optB86b-vdW on r²SCAN geometries predicts that a Cr-for-Ti substitution in Ti2AlC in No. 194 has a μ(Cr) of 0 μB.